First-principles data

Calculations on a missing nitrogen atom next to gallium on the aluminum site in w-aluminum nitride (charge -2, spin 1/2, about Cs symmetry, nucleus: Al with 4 N at 1.88 to 1.91 Å, 3.32 Å from the atom with the most spin, mean of 2 alike) with r2SCAN on HSE06 geometries (remark: the isotropic part lacks core polarization) yield an isotropic ²⁷Al HFCC of 15.7 MHz and a ²⁷Al anisotropic hyperfine constant b (A∥ = a + 2b) of 1.05 MHz.
With DD-PBE0 on HSE06 geometries, we obtain for a hydrogen interstitial next to hafnium on the aluminum site in theta-alumina (charge +1, spin 1/2, on the Al site with 6 O at a mean 1.93 Å, about Cs symmetry, nucleus: Al with 6 O at 1.88 to 2.00 Å, 4.75 Å from the atom with the most spin) (remark: this charge is never the stable one; the isotropic part lacks core polarization) an isotropic ²⁷Al HFCC of 20.1 MHz and a ²⁷Al anisotropic hyperfine constant b (A∥ = a + 2b) of 1.22 MHz.